DFT results

amorphous InGaZnO4 with a surface OH density of 6.9 nm⁻², reaction OH* + EtOH → OEt* + H2O (surface group's replacement), lateral cell size 1.16 nm² | HSE06-D3(BJ)//r2SCAN+rVV10 (remark: one patch of a glass that a learned potential made) | lowest unoccupied level of the slab (after the step, with any gaseous product gone, relative to vacuum): -3.27 eV
molybdenum phosphide (P-6m2), Li_{Mo} center, element-rich limits at μ_i = μ_i(pure element) or where a vacancy formation energy reaches zero, other compounds neglected | RPBE on r2SCAN geometries (remark: not checked against measurements) | solution energy (Mo-rich, Li from bulk Li): 1.03 eV | solution energy (P-rich, Li from bulk Li): -0.23 eV
clean Rh(111), band of the up-and-down vibration of H bonded to three Rh (one mode per cell) at the reacting site after the step N2H4 → NHNH2* + H* (N2H4 dissociates at a bond to H), A_cell = 1.0 nm² | rev-vdW-DF2 (remark: such values missed their lab check in r2SCAN+rVV10; the product may have lower forms) | harmonic wavenumber: 1097 cm-1
the reaction Ir(MeCp)(cod)* → Ir(MeCp)* + cod* on Ir(211) precovered with 1.1 (MeCp) per nm², 1.82 nm² cell, cod: 1,5-cyclooctadiene | harmonic transition-state theory on RPBE//rev-vdW-DF2 (remark: an adsorbate's ring lies on the surface, and has nearly left its metal; DFT didn't follow the whole path; may be too fast, as any rise to the separated fragments isn't counted) | log10 of the forward rate constant in s⁻¹ (200 °C): 1.1 | log10 of the forward rate constant in s⁻¹ (300 °C): 3.2 | log10 of the forward rate constant in s⁻¹ (400 °C): 4.7